Calculated properties

Compound & Symmetry & Case & Functional & Remark & Result & lab value \\
\hline
3R-niobium disulphide & #160 & under biaxial strain of -1% in the (0001) plane & rVV10 & - & electronic DOS in a window of about ±0.2 eV centered on the Fermi energy 0.951 states/eV per atom; average electron speed at the Fermi level 2.149 10⁵ m/s; elastic strain energy 2.787 meV atom⁻¹; mean in-plane stress σ$_∥$ (positive = tensile) -2.348 GPa & - \\
monoclinic RuPSe & #14 & at 6 GPa & hybrid DFT (HSE06) & - & calculated minimum direct energy gap 1.652 eV & - \\
monoclinic CdPbMgO$_2$ICl & #8 & - & DFT (r2SCAN) & without LO-TO splitting & ω$_{max}$(Γ) 528 cm⁻¹ & - \\
monoclinic ordered NbAs$_{0.25}$P$_{0.75}$ & #5 & - & DFT (PBEsol) & - & V/N 15.9 Å³ per atom & - \\
tetragonal Au$_2$MgO$_4$ & #88 & - & TASK & - & harmonic mean of the directional hole effective masses 0.910 m_0 & - \\
rhombohedral Sn$_4$Cu$_2$In & #166 & +2% biaxial (11$\bar{2}$0) strain at constant perpendicular cell length & optB86b-vdW & - & electronic DOS in a window of about ±0.2 eV centered on the Fermi energy 0.415 states/eV per atom & - \\
Y2SiS & P4/mmm & - & DFT (LDA) & without LO-TO splitting & ω$_{max}$(Γ) 322 cm⁻¹ & - \\
GeO2 & C2/m & - & hybrid DFT (HSE06) & - & calculated E$_g$ 4.34 eV & GeO2 (rutile, P42/mnm): band gap = 4.68 eV \\